First-principles data

Si(110) with all top-layer Si atoms singly H-terminated, reaction Si-H* + Si2Cl6 → Si-Si(SiCl3)Cl2* + HCl (ligand exchange on a hydrogen-ended surface; SiCl3 = trichlorosilyl), lateral cell size 1.25 nm² by r2SCAN+rVV10 => length of the new Si-Si bond in the product 2.39 Å